Computed values

| Crystal | Symmetry | Case | Method | Average volume per atom [Å3/atom] |
|---|---|---|---|---|
| Ti₂NbAl₉ intermetallic | C2/m | +2% biaxial strain in the (001) plane | PET-MAD-S 1.6 (machine-learned potential) | 16.1 |